{"formula": "monoclinic hafnium oxide", "sg": "P21/c, No. 14", "case": "Al-Cu pair (Al_Hf–Cu_i), charge +1, spin 1/2, about C1 symmetry, nucleus: O with 1 Cu at 1.95 Å and 3 Hf at 2.14 to 2.23 Å, 1.95 Å from the atom with the most spin", "xc": "HSE", "Np↑ − Np↓ in the atom's PAW sphere [electrons]": 0.070}